We ran transition-state theory on ωB97M-V//r²SCAN+rVV10 on the reaction [C6H5S]* + HfCp(NMe2)3 → NMe2* + [C6H5S]Hf(C5H5)(NMe2)2 (HfCp(NMe2)3 = (cyclopentadienyl)tris(dimethylamido)hafnium) at a full inhibitor layer of benzenethiol (bound by PhSH + OH* → C6H5S* + H2O; 4.2 per nm²), less one molecule per cell, on amorphous HfO2 with 6.7 OH per nm² (1.19 nm² cell, gas at 10 Pa) (remark: not checked against measurements; from a constrained structure, not a true saddle; one patch of a glass that a learned potential made; with estimated vibrations) and found that its log₁₀ of the net reaction rate per surface site (s⁻¹) at 150 °C, side reactions ignored is -13.1, its log₁₀ of the net reaction rate per surface site (s⁻¹) at 250 °C, side reactions ignored is -12.0 and its log₁₀ of the net reaction rate per surface site (s⁻¹) at 350 °C, side reactions ignored is -11.2.
When the reaction [C2H3O2]* + Hf(NO3)4 → NO3* + [C2H3O2]Hf(NO3)3 at a full inhibitor layer of acetic acid (bound by AcOH + OH* → C2H3O2* + H2O; 3.4 per nm²) on amorphous SiO$_2$ film surface with an areal OH density of 4.1/nm² (cell footprint 1.45 nm², gas pressure set to 10 Pa) is calculated with transition-state theory on rev-vdW-DF2//r²SCAN+rVV10 (remark: not checked against measurements; an unconfirmed saddle; one patch of a glass that a learned potential made; the slab has a lower form; with estimated vibrations), the log₁₀ of the net reaction rate per surface site (s⁻¹) at 150 °C, side reactions ignored is -11.5, the log₁₀ of the net reaction rate per surface site (s⁻¹) at 250 °C, side reactions ignored is -10.0 and the log₁₀ of the net reaction rate per surface site (s⁻¹) at 350 °C, side reactions ignored is -9.0.
We ran transition-state theory on ωB97M-V//r²SCAN+rVV10 on the reaction [C6H4N3]* + Ru(tmm)(CO)3 → [C6H4N3]Ru(tmm)(CO)2* + CO (Ru(tmm)(CO)3 = tricarbonyl(trimethylenemethane)ruthenium) at a full inhibitor layer of benzotriazole (bound by benzotriazole + NH2* → C6H4N3* + NH3; 3.4 per nm²), less one molecule per cell, on a-Si$_3$N$_4$ slab terminated by NH$_2$ (4.3 nm⁻²) and NH (4.3 nm⁻²) (cell footprint 1.16 nm², gas pressure set to 10 Pa) (remark: not checked against measurements; from a constrained structure, not a true saddle; its edge-sharing tetrahedra may be unusually reactive; one patch of a glass that a learned potential made; the slab has a lower form; with estimated vibrations) and found that its log₁₀ of the net reaction rate per surface site (s⁻¹) at 150 °C, side reactions ignored is -13.1, its log₁₀ of the net reaction rate per surface site (s⁻¹) at 250 °C, side reactions ignored is -10.7 and its log₁₀ of the net reaction rate per surface site (s⁻¹) at 350 °C, side reactions ignored is -9.0.
We ran transition-state theory on rev-vdW-DF2//r²SCAN+rVV10 on the reaction HfCp2Me2 → Hf(C5H5)2Me* + Me* (HfCp2Me2 = bis(cyclopentadienyl)dimethylhafnium) on bare W(110) (1.13 nm² cell, gas at 10 Pa) (remark: this method missed its lab check on sticking probabilities; the adsorbed molecule has a nearly broken bond; the product can fall back, so it assumes a further step that takes 1 s) and found that its log₁₀ of the net reaction rate per surface site (s⁻¹) at 150 °C, side reactions ignored is -11.5, its log₁₀ of the net reaction rate per surface site (s⁻¹) at 250 °C, side reactions ignored is -9.1, its log₁₀ of the net reaction rate per surface site (s⁻¹) at 350 °C, side reactions ignored is -7.5 and its log₁₀ of the net reaction rate per surface site (s⁻¹) at 450 °C, side reactions ignored is -6.3.
When the reaction Mo(CO)6 → Mo(CO)5* + CO at a full inhibitor layer of methanesulfonic acid (bound by MeSO3H + OH* → CH3SO3* + H2O; 3.6 per nm²), less one molecule per cell, on amorphous Al$_2$O$_3$ film surface with an areal OH density of 7.2/nm² (cell footprint 1.11 nm², gas pressure set to 10 Pa) is calculated with transition-state theory on rev-vdW-DF2//r²SCAN+rVV10 (remark: not checked against measurements; from a constrained structure, not a true saddle; one patch of a glass that a learned potential made; the slab has a lower form; with estimated vibrations), the log₁₀ of the net reaction rate per surface site (s⁻¹) at 150 °C, side reactions ignored is -17.3, the log₁₀ of the net reaction rate per surface site (s⁻¹) at 250 °C, side reactions ignored is -13.9 and the log₁₀ of the net reaction rate per surface site (s⁻¹) at 350 °C, side reactions ignored is -11.6.
We ran transition-state theory on r²SCAN+rVV10 on the reaction RuO4 → RuO3* + O* at a full inhibitor layer of 1,3-dimethylimidazol-2-ylidene (bound by IMe → C5H7N2* + ½ H2; 3.8 per nm²), less one molecule per cell, on pristine Ru(0001) (cell footprint 1.57 nm², gas pressure set to 10 Pa) (remark: not checked against measurements; a structure isn't fully relaxed; from a constrained structure, not a true saddle; other bonds change too; with estimated vibrations) and found that its log₁₀ of the net reaction rate per surface site (s⁻¹) at 150 °C, side reactions ignored is 4.3, its log₁₀ of the net reaction rate per surface site (s⁻¹) at 250 °C, side reactions ignored is 4.3 and its log₁₀ of the net reaction rate per surface site (s⁻¹) at 350 °C, side reactions ignored is 4.2.
We ran transition-state theory on r²SCAN+rVV10 on the reaction RuO4 → RuO4* (between the inhibitors) at a full inhibitor layer of aniline (bound by aniline → C6H6N* + ½ H2; 5.4 per nm²), less one molecule per cell, on pristine Cu(111) (cell footprint 1.48 nm², gas pressure set to 10 Pa) (remark: not checked against measurements; from a constrained structure, not a true saddle; the adsorbed precursor is ionized, so this holds only at about one per cell; the top may be a constrained point on the way into the layer; with estimated vibrations) and found that its log₁₀ of the net reaction rate per surface site (s⁻¹) at 150 °C, side reactions ignored is -3.0, its log₁₀ of the net reaction rate per surface site (s⁻¹) at 250 °C, side reactions ignored is -2.3 and its log₁₀ of the net reaction rate per surface site (s⁻¹) at 350 °C, side reactions ignored is -1.8.